Calculated properties

Q: What does LAK ΔSCF on r2SCAN geometries give for the metal atom (of those within 4 Å) whose 1s level changes most at an O vacancy (charge +2) in amorphous InGaZnO4 of low density (5.24 g/cm³) (remark: not checked against measurements; a learned potential made the glass; some sites aren't minima in HSE06; most sites include a lasting rearrangement of the glass)?
A: The intersite spread in the chemical shift of the Zn 2p photoelectron binding energy (1σ, restricted to the 20 sites where that atom is Zn) is 0.53 eV.